TiInO3 (space group R3c)
functional: SCAN
remark: doubtful: it includes the strain energy of another functional's geometry
mixing enthalpy with respect to R-3c In2O3 and R-3c Ti2O3: 93.96 meV per atom